Calculated properties

compound & symmetry & case & theory & remark & ionization potential [eV] \\
\hline
CdPb$_{4}$S$_{5}$ & I4/m, No. 87 & (001) face, thickness t = 8.8 Å & r²SCAN & - & 4.80 \\
Pb$_{3}$MgS$_{4}$ & R$\bar{3}$m, No. 166 & (11$\bar{2}$0) face, thickness t = 4.0 Å & GGA-PBEsol & - & 5.16 \\
TlCaI$_{3}$ & - & Cd$_{\mathrm{Tl}}$ in a sheet, sublattice concentration 1/6 & HSE12 & doubtful & 5.12 \\
Sn$_{3}$K$_{2}$Te$_{5}$ & C2/m, No. 12 & (010) face, thickness t = 9.0 Å & HISS & - & 4.88 \\
HgCaSrP$_{2}$ & Cmc2$_{1}$, No. 36 & (110) face, thickness t = 12.3 Å & r2SCAN+D4 & - & 3.16 \\
VOBr$_{2}$ & Immm, No. 71 & two-dimensional structure, 2 layers thick & HSE06+D3(BJ) & doubtful: this k-mesh is coarse for a metal & 7.21 \\
Cd$_{4}$S$_{3}$Te & Cm, No. 8 & (010) face, thickness t = 10.6 Å & HSE & - & 6.26 \\
CuBaSbSe$_{3}$ & P2$_{1}$/m, No. 11 & (010) face, thickness t = 6.2 Å & HSE & - & 4.62 \\
MgCa$_{2}$PAs & Cmc2$_{1}$, No. 36 & (010) face, thickness t = 7.9 Å & HISS & - & 3.73 \\
TmNaS$_{2}$O$_{8}$ & P2$_{1}$/m, No. 11 & (010) face, thickness t = 6.9 Å & HSE & - & 8.77 \\
SrBa$_{2}$Cl$_{6}$ & Immm, No. 71 & (110) face, thickness t = 8.2 Å & r²SCAN & - & 7.42 \\
Cd5SSeTe3 & R3m & (11-20) surface, 4.4 Å film & r²SCAN & - & 5.81 \\